elementary step cyclo[C(CHC)CCHCHCH]* → cyclo[C(CHC)CCCHCH]* + H* on the Ir(111) surface
functional: optB88-vdW//rev-vdW-DF2
remark: not checked against measurements
ΔEr (each adsorbed species calculated separately): 0.32 eV

CaMgSi₂O₆ in non-crystalline form, reaction Mg-O + H2O → Mg-OH + H-O of one molecule with one Mg-O bond, at one 2.1 Å bond picked for a low transition state, with the attacked Mg bonded to 4 O, and the leaving O to 1 Si, 1 Mg and 2 Ca at angles of 92°, 97° and 110° to the bond
functional: r2SCAN+rVV10
remark: this method missed its lab check on reaction energies; a learned potential made the glass; other bonds change too; the search is unsure in glasses with a metal; the molecule falls apart with next to no barrier; includes a lasting rearrangement of the glass
energy change on reaction, starting from the free gas and the gas-free glass (negative when favoured): -0.61 eV

amorphous Si₃N₄ surface with 4.3 NH₂ nm⁻² and 4.3 NH nm⁻², reaction W(CO)6 → W(CO)5* + CO, 1.16 nm² surface unit cell
functional: optB88-vdW//r2SCAN+rVV10
remark: not checked against measurements; its edge-sharing tetrahedra may be unusually reactive; one patch of a glass that a learned potential made; the slab has a lower form
ΔE, separated reactants → adsorbed products: -0.45 eV
overall reaction energy, separated reactants to separated products: -0.07 eV
desorption energy of the gaseous by-product: 0.38 eV

a-SiO₂ (4.1 OH/nm²), reaction [C4H10O3P]* + Mo(PhEt)2 → [C4H10O3P]Mo(PhEt)* + PhEt (Mo(PhEt)2 = bis(ethylbenzene)molybdenum) at a full inhibitor layer of butylphosphonic acid (bound by BuPO3H2 + OH* → PC4H10O3* + H2O; 3.4 per nm²), less one molecule per cell,, 1.45 nm² surface unit cell
functional: optB88-vdW//r2SCAN+rVV10
remark: not checked against measurements; one patch of a glass that a learned potential made; the slab has a lower form
overall reaction energy, separated reactants to separated products: 2.23 eV